Calculated properties

[r²SCAN+rVV10] orthorhombic Sr4GaSb [Pnma, no. 62]: mass density = 4.14 g/cc, energy above the lowest-energy combination of other phases = 0 meV atom⁻¹, cohesion energy = 2.98 eV atom⁻¹, electronic DOS g(EF) = 0.04 per eV per atom
[r²SCAN+rVV10] monoclinic Ba2O(SeO4) [P2_1/c, no. 14]: net magnetic moment μ = 0.00 Bohr magnetons per atom
[PBE0] hexagonal Ba8Zn7Tc(CO3)8F16 [P-6, no. 174]: computed bandgap = 3.30 eV
[DFT (r2SCAN)] monoclinic PbZrF6 [C2/m, no. 12]: bulk modulus B0 = 41 GPa
[DFT (r2SCAN)] orthorhombic Ta4SiC2 [Cmcm, no. 63]: bulk modulus B0 = 265 GPa
[hybrid DFT (HSE06)] monoclinic LaSc3Te6 [P2_1/m, no. 11]: net magnetic moment μ = 0.00 Bohr magnetons per atom
[DFT (r2SCAN)] hexagonal HfTiZnN [P6_3mc, no. 186], (20-21) facet: surface formation energy = 1.82 J/m²
[DFT (r2SCAN)] monoclinic ZrMo2O8 [C2/c, no. 15]: G = 46 GPa, modulus of elasticity = 120 GPa
[r²SCAN+rVV10] monoclinic KTl2BSe3 [P2_1/m, no. 11], (10-1) facet: surface formation energy = 0.24 J/m²
[the study of doping limits (r²SCAN, against HSE06's band edges)] cubic CdSc2O4 [Fd-3m, no. 227]: n-type doping limit below the conduction band minimum = 0.80 eV, lowest Fermi level attainable by p-type doping, referenced to the VBM = 1.69 eV
[DFT (r2SCAN)] orthorhombic LiNd2Ni11Ge8 [Amm2, no. 38], without spin polarization: mean atomic volume = 13.9 Å^3/atom
[DFT (r2SCAN)] orthorhombic Cs2SiP2 [Ibam, no. 72]: bulk modulus B0 = 20 GPa
[DFT (r2SCAN)] W5Pt3 [Cmmm], (111) surface: surface formation energy = 3.10 J/m²
[HSEsol] triclinic CoTi7(CO3)16 [P-1, no. 2] (remark: the magnetic order is undecided): net magnetic moment μ = 0.07 Bohr magnetons per atom
[hybrid DFT (HSE06)] monoclinic ZrMoO4 [C2/m, no. 12]: computed min. direct gap = 1.17 eV, computed electronic band gap Eg with SOC included = 0.69 eV
[DFT (r2SCAN)] monoclinic Ca3Ga2P4 [C2/c, no. 15]: mass density = 3.18 g/cc, energy above the lowest-energy combination of other phases = -3 meV atom⁻¹, cohesion energy = 3.88 eV atom⁻¹; vs measured: density 3.174 g/cm³ (monoclinic, single crystal, 200 K, X-ray density)